Computed values

BaTiSO2 [P4/mmm]
functional: PBEsol
remark: doubtful: the cell and its end members may not have kept one structure
BaTiO3–BaTiS3 mixing energy (Pm-3m endmembers as reference): 239.5 meV atom⁻¹